First-principles data

HSE06+BSE run on LaHfNbO₆ [P3̄1c, no. 163] (remark: doubtful) finished: lowest direct exciton binding energy = 1.115 eV, first bright exciton energy E_X = 4.437 eV, refractive index at 589 nm including excitonic effects = 2.110
HSE06+BSE run on LuScTa₂O₈ [C2, no. 5], in the unit cell of YLuTa₂O₈ (remark: doubtful) finished: lowest direct exciton binding energy = 0.636 eV, first bright exciton energy E_X = 4.947 eV, refractive index at 589 nm including excitonic effects = 2.237
HSE06+BSE run on powellite (CaMoO₄), -1% biaxial strain parallel to (001) finished: lowest direct exciton binding energy = 1.349 eV, first bright exciton energy E_X = 3.859 eV, refractive index at 589 nm including excitonic effects = 2.112 [lab value: unstrained CaMoO4 (powellite, I41/a): refractive index 1.97 (at 589 nm, anisotropic crystal)]
G0W0+BSE run on RbTaF₆ [Fm3̄m, no. 225], uniaxial strain ∥ [111]: +2% finished: lowest direct exciton binding energy = 4.923 eV, first bright exciton energy E_X = 7.186 eV, refractive index at 589 nm including excitonic effects = 1.324
G0W0+BSE run on MgS₂ [Pa3̄, no. 205], +2% biaxial strain parallel to (001), zero out-of-plane strain finished: lowest direct exciton binding energy = 0.690 eV, first bright exciton energy E_X = 3.906 eV, refractive index at 589 nm including excitonic effects = 2.298
HSE06+BSE run on pyrite-type MgO₂ finished: lowest direct exciton binding energy = 3.962 eV, first bright exciton energy E_X = 5.338 eV
HSE06+BSE run on Hf₂TiSiO₈ [I4̄m2, no. 119] finished: lowest direct exciton binding energy = 0.592 eV, first bright exciton energy E_X = 4.880 eV, refractive index at 589 nm including excitonic effects = 2.101
HSE06+BSE run on AlPO4 [P21] finished: lowest direct exciton binding energy = 1.462 eV, refractive index at 589 nm including excitonic effects = 1.513 [lab value: AlPO4 (berlinite, P3121): refractive index 1.524 (at 589 nm)]
HSE06+BSE run on SrCl₄ [P1̄, no. 2] finished: lowest direct exciton binding energy = 2.366 eV, first bright exciton energy E_X = 3.358 eV
HSE06+BSE run on rock-salt NaF [Fm3̄m, no. 225], +1.5% biaxial strain parallel to (111) finished: lowest direct exciton binding energy = 1.821 eV, first bright exciton energy E_X = 6.658 eV, refractive index at 589 nm including excitonic effects = 1.417 [lab value: unstrained NaF (Fm-3m): exciton binding energy 800 meV (Frenkel exciton), refractive index 1.32]
HSE06+BSE run on BaB₂GeO₆ [R3̄, no. 148], uniaxially strained by +1.5% along [0001], zero transverse strain finished: lowest direct exciton binding energy = 1.088 eV, first bright exciton energy E_X = 5.620 eV, refractive index at 589 nm including excitonic effects = 1.858
evGW0+BSE run on Rb₂HgSe [Fm3̄m, no. 225] finished: lowest direct exciton binding energy = 0.351 eV, first bright exciton energy E_X = 2.849 eV, refractive index at 589 nm including excitonic effects = 2.900
HSE06+BSE run on Ba₂LaSbO₆ [C2/m, no. 12], in the unit cell of Ba₂LaBiO₆ (remark: doubtful) finished: lowest direct exciton binding energy = 0.837 eV, refractive index at 589 nm including excitonic effects = 2.042
HSE06+BSE run on rhombohedral perovskite KNbO₃ finished: lowest direct exciton binding energy = 0.587 eV, first bright exciton energy E_X = 4.045 eV, refractive index at 589 nm including excitonic effects = 2.361 [lab value: KNbO3 (Amm2): refractive index 2.33 (at 633 nm)]
HSE06+BSE run on SrF₂ [Pnnm, no. 58] finished: lowest direct exciton binding energy = 1.684 eV, first bright exciton energy E_X = 7.011 eV, refractive index at 589 nm including excitonic effects = 1.505 [lab value: SrF2 (Fm-3m): refractive index 1.442 (at 589 nm, 298 K)]
HSE06+BSE run on GaVO4 [Cmcm], on the lattice of AlVO4 finished: lowest direct exciton binding energy = 1.097 eV, first bright exciton energy E_X = 3.780 eV, refractive index at 589 nm including excitonic effects = 2.163